[rev-vdW-DF2] HI* → H* + I* bond scission on Si-terminated CoSi₂ (111) pre-covered with 7.2 I nm⁻², periodic surface cell of 1.12 square nanometres: I-H distance in the transition state (breaking bond) = 1.93 Å, magnitude of the transition state's imaginary frequency (rigid slab) = 576 cm-1, net Bader charge on the adsorbate in the transition state = -0.32 e, zero-point correction to the forward barrier = -0.09 eV